DFT results

| compound | theory | remark | electron injection barrier [eV] | hole injection barrier [eV] |
|---|---|---|---|---|
| SiSe2 (010) with an Ag (110) overlayer, fit 4 | r²SCAN+rVV10 with HSE06 band edges | this method failed a lab check: a barrier's change between two metals on one substrate | 0.315 | 2.34 |
| cubic ZnS (110) with a PtIn2 (110) overlayer | r²SCAN+rVV10 with HSE06 band edges | this method failed a lab check: a barrier's change between two metals on one substrate | 1.33 | 2.07 |